First-principles data

compound & space group & system & theory & remark & total magnetic moment per atom [μB per atom] \\
\hline
Cr2VTe4 & C2/m & -1% biaxial strain in the (001) plane & LDA & - & 1.0 \\
NiMn & P4/mmm & on the lattice of PtMn & PBE & - & 0.0 \\
MgMnTe2 & P-4m2 & - & PBE & not the ground state & 1.2 \\
Rb2NiV2O7 & P21212 & - & r2SCAN & - & 0.2 \\
HfNbTi2O8 & Cmm2 & at 5 GPa & r2SCAN & - & 0.1 \\
DyBi2O4Br & P4/mmm & on the lattice of DyBi2O4Cl & PBE & - & 0.6 \\
WMoFeB2 & Cmmm & - & PBE & - & 0.3 \\
IrMn & P4/mmm & - & PBEsol & not the ground state & 0.5 \\